Computed values

compound  symmetry  method  remark  bulk over shear modulus  longitudinal sound speed [km/s]  transverse sound speed [km/s]  mean sound speed [km/s]  Debye temperature [K]  minimum lattice thermal conductivity [W/(m K)]
V2MoSi6  C222  r²SCAN  metallic, and in good metals electrons carry most of the heat  1.18  8.90  5.61  6.17  786  2.0
SrSc4Ag5  P4/mmm  r²SCAN  metallic, and in good metals electrons carry most of the heat  2.57  4.19  2.12  2.38  255  0.61
Sc3PdCu8  P3m1  r²SCAN  metallic, and in good metals electrons carry most of the heat  2.55  5.16  2.62  2.93  362  0.99
Sc6GaTe2  P-62m  r²SCAN  metallic, and in good metals electrons carry most of the heat  1.58  5.29  3.10  3.44  363  0.80
C10H10LiNO3  C2  r2SCAN+rVV10  -  2.62  3.99  2.01  2.25  321  1.0
CrIr4  I4/m  r²SCAN  metallic, and in good metals electrons carry most of the heat  1.52  5.49  3.25  3.60  445  1.2
Ca3MnNb3N8  R-3m  r²SCAN  metallic, and in good metals electrons carry most of the heat  1.41  8.39  5.06  5.60  721  1.9
SrZn2N2  P-3m1  r²SCAN  -  1.47  6.18  3.69  4.09  512  1.3
La2YAg  I4/mmm  r²SCAN  metallic, and in good metals electrons carry most of the heat  1.79  3.19  1.80  2.01  190  0.38
Y5Ru4Zn  P4/mmm  r²SCAN  metallic, and in good metals electrons carry most of the heat  2.30  4.57  2.40  2.68  293  0.70
WPt5Cu4  P4/mmm  r²SCAN  metallic, and in good metals electrons carry most of the heat  2.78  4.44  2.19  2.46  305  0.85
SrLa8Ir5  C2/m  r²SCAN  metallic, and in good metals electrons carry most of the heat  2.62  2.81  1.41  1.58  146  0.30
La4Pd3Au5  Pm  r²SCAN  metallic, and in good metals electrons carry most of the heat  4.14  3.15  1.35  1.52  160  0.40
alpha-CoV2O6  C2/m  r2SCAN+U  -  1.53  5.13  3.03  3.35  447  1.2
BaTh2S5  P21/c  r2SCAN+rVV10  -  1.89  4.36  2.43  2.71  276  0.60
YMnFeP2  I-4m2  r²SCAN  metallic, and in good metals electrons carry most of the heat  1.29  5.62  3.47  3.83  464  1.2
Ba2Mg(BO3)2  R-3m  r²SCAN  -  3.66  5.15  2.31  2.60  334  1.0
(NH4)2Zn2P6O18·8H2O  P-1  r2SCAN+rVV10  -  2.36  5.14  2.67  2.99  424  1.3
Ca5NbN4F2  Amm2  r²SCAN  -  2.09  5.92  3.20  3.57  421  1.1
NiFeSe4  P21/c  r²SCAN  -  1.19  5.26  3.31  3.64  420  0.99
triclinic CuWO4  P-1  r²SCAN  -  2.06  5.00  2.72  3.03  404  1.2
MnSiN2  Pna21  r²SCAN  -  1.99  8.65  4.74  5.29  715  2.1
Sc5Zr4  I4/mmm  r²SCAN  metallic, and in good metals electrons carry most of the heat  2.22  4.75  2.52  2.82  291  0.66
Ni2PtCu5  I4/mmm  r²SCAN  metallic, and in good metals electrons carry most of the heat  2.92  4.99  2.42  2.72  356  1.1